Computed values

the reaction Mo((CH3)3CN)2Cl2(g) + 2 HCHO(g) → Mo(s) + 3/2 CH3C(CH2)CH3(g) + 2 HCN(g) + 2 CO(g) + 3 H2(g) + 2 HCl(g) by rev-vdW-DF2 (remark: this method missed its lab check, putting depositions too far uphill) → electronic reaction energy 6.86 eV, reaction free energy with each gas at 1 bar (200 °C) 0.75 eV, reaction free energy with each gas at 1 bar (300 °C) -0.31 eV, reaction free energy with each gas at 1 bar (400 °C) -1.38 eV
the reaction Ru(CH2CHCHCH2)(CO)3(g) + 2 N2H4(g) → Ru(s) + 4 HCN(g) + 3 CO(g) + 5 H2(g) by rev-vdW-DF2 (remark: this method missed its lab check, putting depositions too far uphill) → electronic reaction energy 7.05 eV, reaction free energy with each gas at 1 bar (200 °C) -0.42 eV, reaction free energy with each gas at 1 bar (300 °C) -1.67 eV, reaction free energy with each gas at 1 bar (400 °C) -2.92 eV
reaction Rh(EtCp)(cod)(g) + 15 NH3(g) → Rh(s) + 15 HCN(g) + 51/2 H2(g), cod: 1,5-cyclooctadiene by rev-vdW-DF2 (remark: this method missed its lab check, putting depositions too far uphill) → electronic reaction energy 33.16 eV, reaction free energy with each gas at 1 bar (200 °C) 11.31 eV, reaction free energy with each gas at 1 bar (300 °C) 7.99 eV, reaction free energy with each gas at 1 bar (400 °C) 4.60 eV
the reaction Ir(cod)Cp(g) + 5/11 (CH3)3CNH2(g) → Ir(s) + 1.795 cod(g) + 5/11 HCN(g), cod: 1,5-cyclooctadiene by rev-vdW-DF2 (remark: this method missed its lab check, putting depositions too far uphill) → electronic reaction energy 0.64 eV, reaction free energy with each gas at 1 bar (200 °C) -0.07 eV, reaction free energy with each gas at 1 bar (300 °C) -0.22 eV, reaction free energy with each gas at 1 bar (400 °C) -0.36 eV